Calculated properties

a mean-field microkinetic model on rev-vdW-DF2 (worse than guessing on published processes) run on thermal ALD of HfSi on Si-terminated HfSi(210) (axes b < c < a) from Hf(CH3)2Cp2, then SiCl4, then H2, doses: 10 Pa for 2 s then 100 Pa for 10 s then 100 Pa for 10 s, with 5 s purges (remark: this model missed its lab check; the model has no sink for the precursor's carbon, so any that stays limits growth; some by-products' volatility is assumed; no growth of HfSi, with solid HfC favoured; that may be false, as this functional puts deposition too far uphill; not yet steady) finished: net Hf loading per cycle at T = 300 °C = 0.00 atoms/nm², net Si loading per cycle at T = 300 °C = 0.0065 atoms/nm²